[HSE06] cubic BAs (space group #216), As-site Bi: only thermodynamically stable charge state = 0.00 e
[HSE06] α-As2Se3, Se-site Te, 4e position, CN = 2 (As), average neighbour distance 2.45 Å (remark: a further charge may be stable): only thermodynamically stable charge state = 0.00 e